* AuSnBi in F-43m, (110) surface, 7.2 Å film: r2SCAN meta-GGA theoretical energy gap 0.00 eV
* Cd4MnS4Se in I-4, #82: DFT (PBEsol) hole eff. mass (directional harmonic avg.) 0.205 m_e, polycrystalline shear modulus in the Voigt-Reuss-Hill approximation 16.71 GPa, E_Hill 45.87 GPa, elastic tensor component C11 78.60 GPa, elastic tensor component C12 48.45 GPa, elastic tensor component C13 53.65 GPa
* K3F2Br in Immm, #71: SevenNet-0 (machine-learned potential) mean atomic volume 26.5 Å³/atom
* Y4PdNi in C2/c, #15, (001)-oriented surface, t_film = 5.1 Å: r2SCAN+rVV10 theoretical energy gap 0.00 eV
* Ti5Ta in P-62m, #189, (10-10)-oriented surface, t_film = 4.3 Å: r2SCAN-L (remark: doubtful: it includes the strain energy of another functional's geometry) specific surface energy 1.85 J/m2
* La4AuZn2Al in C2/m, #12: PET-OMAD-S (machine-learned potential) (remark: doubtful: this method may have relaxed the cell to another structure than the given one) highest phonon frequency at q = 0 for the cell used in the calculation 216.6 cm⁻¹
* NiAs-type scandium monotelluride: r2SCAN-L density of states within about 0.4 eV of the Fermi energy 0.850 states/eV per atom
* Ta3Nb2Te4 in Cm, #8: r2SCAN meta-GGA (remark: doubtful: it relaxed to a cell whose proportions differ from the given one's by over 8%) B0 59 GPa
* CdHgZn3Te5 in P1, #1: DFT-LDA theoretical largest energy gap near the Fermi level 0.487 eV, theoretical energy gap between occupied and unoccupied states 0.487 eV
* Rh2CuAgAl8 in P-1, #2: r2SCAN+D3(BJ)-ATM (remark: doubtful) density of states within about 0.4 eV of the Fermi energy 0.254 states/eV per atom
* ZnSi3O7 in Cc, #9, point defect Zn_i[0], 44-atom simulation cell: HSE06 hybrid DFT theoretical largest energy gap near the Fermi level 4.112 eV, theoretical energy gap between occupied and unoccupied states 4.112 eV
* Ca2Zn2P3 in P-1, #2, point defect Se_P (next to 3 Ca and 4 Zn), site fraction 1/12: r2SCAN meta-GGA theoretical largest energy gap near the Fermi level 0.592 eV, theoretical energy gap between occupied and unoccupied states 0.000 eV